Simulation summary

According to DFT (r2SCAN), the (110) surface of CaGaP (space group P4/nmm) has a surface energy of 0.40 J/m².